Computed values

the gas-phase ligand exchange AlH(CH3)2 + Al(N(CH3)2)3 → Al(N(CH3)2)(CH3)2 + AlH(N(CH3)2)2 was studied in ωB97X-D3(BJ), where its r(Al–H) of the reacting bond in the first reactant equals 1.59 Å, its Mayer bond order of the reacting Al-H bond in the first reactant equals 0.94, its q_Hirshfeld(Al) in the first reactant equals 0.55 e, its Al–N bond length (reacting bond, second reactant) equals 1.78 Å, its MBO(Al–N) for the reacting bond in the second reactant equals 1.11 and its Al Hirshfeld charge (reactant 2) equals 0.58 e. Within HSE06-D3(BJ)//r2SCAN+rVV10, the etch step (*O)SnF3 + H2O(g) → *OH + SnF3(OH)(g) (H2O breaking the last Sn-O back bond; once the site has reacted with 2 HF; Sn in place of the reacting Si atom; the site also has a dative bond to *OH) on α-cristobalite SiO2(101) with 4.9 single silanols per nm² (1.63 nm² cell) (remark: not checked against measurements) is found to have an E_ads of the reactant (negative if bound) of -0.94 eV and a rxn energy (sep. reactants → sep. products, best site found) of 1.13 eV. Ir on Si's site in 4H-SiC (space group P63mc) (4H polytype, charge -2, spin 3/2, on the hexagonal site of Si, about C3v symmetry, nucleus: Si with 4 C at 1.83 to 1.90 Å, 3.07 Å from the atom with the most spin, mean of 6 alike) was studied in r2SCAN on HSE06 geometries (remark: the isotropic part lacks core polarization), where its Fermi-contact hyperfine coupling a for silicon-29 equals -5.61 MHz and its silicon-29 dipolar hyperfine coupling constant (A∥ − A_iso)/2 equals -0.23 MHz. The reaction Si-O + H2S → Si-SH + H-O of one molecule with one Si-O bond in borophosphosilicate glass with three B and two P to 14 Si (modelled as Si28B6P4O75) (mean over 3 typical bonds) was studied in PBE0-D3(BJ) on r2SCAN+rVV10 geometries (remark: the same calculation in r2SCAN+rVV10 missed its lab check on reaction energies; the glass is a bond-switching model), where its reaction energy ΔE referenced to the isolated molecule and the bare glass, negative if favorable equals 1.34 eV. Within PBEsol on r2SCAN geometries, vacancy-assisted iridium migration in ScAl (space group Pm3̄m) (Sc-site species + V_Sc pair, chemical-potential range cut off by elemental precipitation or spontaneous vacancies, stability against other compounds not imposed) (remark: the same calculation in r2SCAN missed its lab check; may not be converged with the cell's size; diffusion in real samples may be far faster) is found to have a diffusion activation energy at the equilibrium vacancy concentration under Sc-rich conditions of 2.49 eV and a diffusion activation energy at the equilibrium vacancy concentration under Al-rich conditions of 1.56 eV. An In atom (bonded to 6 O; 3.54 Å from the defect) at an O vacancy (charge 0; the missing O was bonded to 4 In; nearest metals In at 1.8 Å, In at 1.9 Å, In at 2.2 Å, In at 2.9 Å and In at 3.5 Å) in amorphous In2O3 was studied in r²SCAN (remark: not checked against measurements; a learned potential made the glass; it may ionize in a larger cell; with the core hole its sign may differ), where its initial-state In 1s core-level binding energy shift relative to the In average in the defect-free film equals -0.17 eV and its initial-state In 1s core-level shift (CLS) from the same atom's binding energy in the pristine structure equals -0.02 eV. Within transition-state theory on r2SCAN+rVV10, the reaction Si-CH3 + CH3OH → Si-OCH3 + CH4 of one molecule with one Si-CH3 bond in amorphous porous organosilicate (SiCOH) with a 2:3 molar ratio of methyl groups to silicon (Si₂₇C₁₈O₄₅H₅₄ structural model) (for one representative 1.83 Å Si–C bond, attacked Si coordinated by 3 O and 1 C, leaving C by 3 H and 1 Si, at 110°, 110° and 112° to the breaking bond) (remark: not checked against measurements; the glass is a bond-switching model; may be several orders of magnitude too high; no tunnelling or back reaction) is found to have a common logarithm of the rate constant in s⁻¹ at T = 25 °C, given a molecule neighboring the bond of -21.9 and a common logarithm of the rate per bond in s⁻¹ at sorption equilibrium with 1 bar of gas at 25 °C of -22.0. A platinum substitutional on germanium (Pt_Ge) in tetragonal GeO₂ (charge +1, spin 1/2, about D2h symmetry, nucleus: Ge with 6 O at 1.85 to 1.92 Å, 2.94 Å from the atom with the most spin, mean of 2 alike) was studied in r2SCAN on HSE06 geometries (remark: the isotropic part lacks core polarization), where its a_iso(⁷³Ge) equals 2.73 MHz and its ⁷³Ge axial hyperfine parameter b (defined by A∥ = a + 2b) equals -0.03 MHz. Within PBEsol ΔSCF on r2SCAN+rVV10 geometries, a C atom (in C2H5; bonded to 3 H and C) of the adsorbed product of the step ZnEt2 → ZnEt* + Et* on bare wurtzite ZnO(101̄0) surface (surface coverage 0.75 nm⁻²) (remark: its lab check passed, but had no case like this; the product may have lower forms) is found to have a binding energy Eb of the carbon 1s level with respect to the vacuum level of the surface without adsorbates (calibrated to one measured line) of 289.37 eV. Within HSE06 ΔSCF on r2SCAN geometries, an O atom (neighbours In at 2.06 Å (which has 6 O), In at 2.11 Å (6 O), In at 2.13 Å (6 O); 3.42 Å from the defect) at an O vacancy with one H 2.3 Å away (charge -1; as H on metal; the missing O was bonded to 3 In; the metals nearest to the vacant site are In at 1.3 Å, In at 2.0 Å, In at 2.5 Å, In at 3.7 Å and In at 3.8 Å) in non-crystalline In-Ga oxide of metal composition In:Ga = 3:1 (remark: not checked against measurements; a learned potential made the glass; the structure isn't a minimum in HSE06; it may ionize in a larger cell; metals trap two of the electrons, and in HSE06 such forms are almost never as stable as charge +1; without the cell's charged background, about 0.2 eV higher per unit of positive charge) is found to have a ΔBE(O 1s) relative to the O mean in the defect-free film of -0.74 eV. the gas-phase reaction RuBr4 → RuBr3 + Br was studied in a collision-limit estimate on CCSD(T)//PBE0-D3(BJ) (remark: not checked against measurements; the program warned about an electronic state), where its log10 of the upper-bound first-order rate constant (s⁻¹) in the high-pressure limit at 200 °C equals -3.4, its log10 of the upper-bound first-order rate constant (s⁻¹) in the high-pressure limit at 300 °C equals 0.4 and its log10 of the upper-bound first-order rate constant (s⁻¹) in the high-pressure limit at 400 °C equals 3.1. interstitial C near SiO₂ on the (0001)/(000-1) faces of 4H-SiC, model 3 (a-SiO₂ on 4H-SiC(0001̄) (carbon face), 0.6 Å from interface 2 into the amorphous layer, 1 C + 1 O neighbours for q = +2, 1 C + 1 H + 1 O + 1 Si neighbours for q = -2) was studied in TASK (remark: one site in one model; one charge is only metastable; includes a wider rearrangement of the stack; a charge may be bound only by the small cell; the same calculation in HSE06 missed its lab check), where its ε(0/-1) − E_VBM, 4H-SiC equals 3.53 eV. the near-interface indium dangling bond (backed by two phosphorus atoms and one oxygen atom) in a stack of Al₂O₃ on indium-terminated InP(001) (0.4 Å into the InP from interface 2, the lower cation-terminated (001) face of InP against Al2O3, total charge 0, reaction: In-H + H′2 → In-H′ + HH′) was studied in HISS (remark: one path at one site in one model; the products have a lower arrangement; not checked against measurements), where its product-state energy referenced to the isolated neutral passivated defect and gaseous H₂ equals 0.32 eV. An O atom (bonded to 1 Ga and 2 Zn at 1.80 to 1.97 Å) in amorphous Ga-Zn oxide (Ga:Zn = 1:2) (defect-free, quenched sample 6) was studied in HSE06 on r2SCAN geometries (remark: such values missed their lab check; a learned potential made the glass), where its ¹⁷O C_Q equals 5.05 MHz. A Ga atom (bonded to 4 O; 2.37 Å from the defect) at interstitial H (charge -1; as a hydroxyl; nearest metals Ga at 2.4 Å, Zn at 2.4 Å, Zn at 2.8 Å, Zn at 3.0 Å and Zn at 3.1 Å) in amorphous Ga-Zn oxide (Ga:Zn = 1:5) was studied in HSE06 on r2SCAN geometries (remark: such values missed their lab check; a learned potential made the glass; metals trap two of the electrons, and in HSE06 such forms are almost never as stable as charge +1; includes a lasting rearrangement of the glass), where its nuclear quadrupole coupling constant C_Q of ⁷¹Ga equals -6.1 MHz. An O atom (bonded to 3 Ga; 2.97 Å from the defect) at an O vacancy (charge +2; the missing O was bonded to 2 Ga and 1 Zn; nearest metals Ga at 2.5 Å, Zn at 2.7 Å, Ga at 2.7 Å, Ga at 2.9 Å and Ga at 3.1 Å) in amorphous In-Ga-Zn-O (In:Ga:Zn = 1:2:1) was studied in HSE06 on r2SCAN geometries (remark: such values missed their lab check; a learned potential made the glass), where its ¹⁷O C_Q equals 6.39 MHz. the reaction Ni(CH2CHCH2)(Cp)* → Ni(CH2CHCH)(Cp)* + H* on Ni-terminated δ-Ni2Si(100) (axes b < a < c) precovered with 13.4 Si per nm² (1.05 nm² cell) was studied in harmonic transition-state theory on rev-vdW-DF2 (remark: this method missed its lab check on clean surfaces' barriers; the surface itself rearranges; may be too fast, as any rise to the separated fragments isn't counted), where its log10(kf/s⁻¹) at 200 °C equals -1.9, its log10(kf/s⁻¹) at 300 °C equals 0.8, its log10(kf/s⁻¹) at 400 °C equals 2.7 and its log10 of the reactive sticking coefficient at 300 °C equals 0.0. Within harmonic transition-state theory on rev-vdW-DF2, the surface step Ru(C₂H₅)F₄* + H* → RuF₄* + C₂H₆* on the Al/Ru-terminated (110) face of RuAl (remark: this method missed its lab check on barriers; only an estimate, as no saddle converged) is found to have a log10 of the forward rate coefficient in s⁻¹ per surface site at 200 °C, for unit coverages of the reactants of -6.9, a log10 of the forward rate coefficient in s⁻¹ per surface site at 300 °C, for unit coverages of the reactants of -3.2, a log10 of the forward rate coefficient in s⁻¹ per surface site at 400 °C, for unit coverages of the reactants of -0.6 and a log10 kb (s⁻¹ per site, unit coverages) at 300 °C of -5.2. An O atom (bonded to 2 Ga and 1 Zn; 2.99 Å from the defect) at an O vacancy (charge 0; the missing O was bonded to 2 Ga and 2 Zn; nearest metals Ga at 1.6 Å, Ga at 1.8 Å, Zn at 2.5 Å, Zn at 2.6 Å and Zn at 2.8 Å) in non-crystalline Ga-Zn oxide of metal composition Ga:Zn = 2:1 was studied in HSE06 on r2SCAN geometries (remark: such values missed their lab check; a learned potential made the glass), where its ¹⁷O C_Q equals 5.95 MHz. Within HSE06 on r2SCAN geometries, an In atom (bonded to 5 O; 3.78 Å from the defect) at an O vacancy holding two H (charge +2; as one H on metal and a hydroxyl; the missing O was bonded to 1 In and 2 Ga; nearest metals Ga at 1.9 Å, In at 1.9 Å, Ga at 3.1 Å, Ga at 3.2 Å and Ga at 3.6 Å) in amorphous In-Ga-Zn-O (In:Ga:Zn = 2:3:1) (remark: such values missed their lab check, which had only other elements; a learned potential made the glass; includes a lasting rearrangement of the glass) is found to have a ¹¹⁵In quadrupolar coupling constant C_Q of 216 MHz. interstitial O in amorphous In-Zn oxide (In:Zn = 1:2) (mean over sites) was studied in HSE06 (relaxed in HSE06) (remark: a learned potential made the glass; not checked against measurements, and a related check on crystals missed), where its E_CBM - E(0/-) equals 0.29 eV and its E(-/2-) - E_VBM equals 0.90 eV. AlAs (F-43m) with Ge on 1.56% of the As sites (3.4×10²⁰ cm⁻³) (periodic array of neutral dopants, at the undoped r2SCAN lattice, no spin-orbit coupling) was studied in r²SCAN (remark: not checked against measurements; its carriers are neither clearly free nor bound), where its doping-induced conduction band edge shift (aligned at the host cores) equals 0.021 eV, its remaining spectral weight at the bottom of the conduction band equals 100 % and its Ge contribution to the conduction band minimum equals 0.5 %. When W (Im-3m) is measured, the mean surface energy is 2.8 J/m² (solid-vapor surface). Within RPBE on rescaled PBEsol geometries, a (311)-oriented W surface (space group Im3̄m) (miscut from (211), without reconstruction) (remark: not checked against measurements) is found to have an E_surf of 3.52 J/m^2. An O atom (bonded to 3 Ga; 2.92 Å from the defect) at an O vacancy holding one H (charge +1; as H on metal; the missing O was bonded to 1 In and 2 Ga; nearest metals Ga at 1.7 Å, In at 2.2 Å, Ga at 2.8 Å, Ga at 3.0 Å and Ga at 3.3 Å) in amorphous In-Ga oxide (In:Ga = 1:5) was studied in r²SCAN (remark: not checked against measurements; a learned potential made the glass; includes a lasting rearrangement of the glass; without the cell's charged background, about 0.2 eV higher per unit of positive charge; with the core hole its sign may differ), where its initial-state O 1s core-level binding energy shift relative to the O average in the defect-free film equals -0.02 eV and its initial-state O 1s core-level shift (CLS) from the same atom's binding energy in the pristine structure equals -0.09 eV.